DFT results

H-H bond scission in adsorbed H2 to give 2 H* on Mo(110) precovered by 8.0 H nm⁻² (A = 1.12 nm²) was studied in harmonic transition-state theory on r²SCAN+rVV10//rev-vdW-DF2 (remark: the same calculation in rev-vdW-DF2 missed its lab check on clean surfaces' barriers; it may split as it lands), where its log10 k_fwd (s⁻¹) at 200 °C equals 13.0, its log10 k_fwd (s⁻¹) at 300 °C equals 13.1 and its log10 k_fwd (s⁻¹) at 400 °C equals 13.1.
Within RPBE on rescaled PBEsol geometries, a free-standing 1.01 nm diameter [100] nanowire of Pt [Fm-3m] (21 atoms per repeat, 300 K, current along the wire) (remark: not checked against measurements) is found to have a G_ball (ΔE_F = -0.2 eV) of 12.0 G₀, a G_ball (ΔE_F = -0.1 eV) of 13.2 G₀, a G_ball (ΔE_F = +0.1 eV) of 11.5 G₀ and a G_ball (ΔE_F = +0.2 eV) of 9.30 G₀.
Within RPBE, Rh_6/(2×2)-O/Ru(0001) (θ_O = 0.25 ML, O at hcp sites) (without surface reaction) (remark: the same calculation in r2SCAN+rVV10 missed its lab check; a larger cell may hold a lower, longer shape; rests on an intact structure that is metastable against reacting with the surface) is found to have an energy of the heaped or upright form less the flat-lying form of 0.91 eV.
An O atom (bonded to 3 In and 1 Zn; 3.75 Å from the defect) at interstitial H (charge -1; as a hydroxyl; nearest metals Zn at 2.5 Å, Ga at 2.7 Å, Zn at 2.7 Å, In at 2.8 Å and Zn at 2.8 Å) in InGaZnO4 with an amorphous structure was studied in DFT (r2SCAN) (remark: such values missed their lab check; a learned potential made the glass; metals trap two of the electrons, and in HSE06 such forms are almost never as stable as charge +1; includes a lasting rearrangement of the glass; the sign means little, as η is near 1), where its ¹⁷O NMR quadrupolar coupling parameter C_Q equals -3.92 MHz and its EFG asymmetry parameter η equals 0.93.
the dissociation of adsorbed CHNH into adsorbed CNH and H on the Si/Ti-terminated Ti5Si3(0001) surface was studied in harmonic transition-state theory on rev-vdW-DF2 (remark: this method missed its lab check on barriers; the program warned about an electronic state; the barrier may be too low, as DFT didn't follow the whole path), where its log10 k_fwd (s⁻¹) at 200 °C equals 3.3, its log10 k_fwd (s⁻¹) at 300 °C equals 5.1, its log10 k_fwd (s⁻¹) at 400 °C equals 6.3 and its lg(k_rev/s⁻¹) at 300 °C, site-normalised, unit coverages equals -1.3.
Within rev-vdW-DF2, substitutional point defect P_B in an unsupported h-BN monolayer (remark: depends on the cell's size; a lower bound, as the guest's own compounds aren't counted; not checked against measurements) is found to have a formation energy of the neutral defect under B-rich conditions, with P from black P of 2.95 eV and a formation energy of the neutral defect under N-rich conditions, with P from black P of 0.40 eV.
Within scalar-relativistic Hartree-Fock, an isolated Be⁰–Tl⁰ atom pair (lowest-energy state found, with respect to the isolated atoms) (remark: not checked against measurements; lacks spin-orbit coupling, which matters here) is found to have a potential energy of interaction with the atoms 0.7 Å apart of 199.7 eV, a potential energy of interaction with the atoms 0.8 Å apart of 123.3 eV, a potential energy of interaction with the atoms 0.9 Å apart of 77.89 eV, a potential energy of interaction with the atoms 1 Å apart of 50.59 eV, a potential energy of interaction with the atoms 1.1 Å apart of 33.70 eV and a potential energy of interaction with the atoms 1.2 Å apart of 22.86 eV.
Within HISS, nitrogen substituting for oxygen in amorphous indium gallium zinc oxide (In:Ga:Zn = 2:2:1) (parent site O, CN = 3: Ga (1.86 Å), In (2.09 Å), In (2.23 Å)) (remark: a learned potential made the glass; not checked against measurements, and a related check on crystals missed; a single hole may be bound too weakly; one site in one model) is found to have an E_c − ε(0/−) of 0.93 eV and an ε(0/−) − E_v of 2.72 eV.